With DFT-PBEsol, we obtain for a neutral Mo vacancy in cubic perovskite BaMoO3 (Pm-3m) (40-atom cell) (remark: doubtful) an electronic DOS in a window of about ±0.4 eV centered on the Fermi energy of 0.347 states/eV per atom. Calculations on F_O in rutile-type IrO2 (1 out of 16) with DFT-PBE yield an electronic DOS in a window of about ±0.4 eV centered on the Fermi energy of 0.484 states/eV per atom. With DFT-PBE, we obtain for a neutral Hf-on-S antisite in Hf2CS (R-3m) (28-atom cell) an electronic DOS in a window of about ±0.4 eV centered on the Fermi energy of 0.389 states/eV per atom. Calculations on TaNbW2S8 (Pmm2) with DFT (LDA) yield an electronic DOS in a window of about ±0.4 eV centered on the Fermi energy of 0.422 states/eV per atom.